Calculated properties

[GGA-PBEsol] hexagonal calcium monotelluride (space group No. 194), at 1.5 GPa, started as wurtzite: H − H(NiAs-type) = 180.5 meV per atom